[rev-vdW-DF2] reaction Ir(acac)3* → Ir(CH3C(O)CC(CH3)O)(acac)2* + H* on Ir(111) precovered with 11.2 Al per nm², 1.61 nm² cell, acac: acetylacetonate (remark: the surface itself rearranges; the layer rearranges into a higher form than its reference, and a lower one may exist; the search may have missed a lower arrangement of the layer): ZPE correction to the forward barrier = -0.21 eV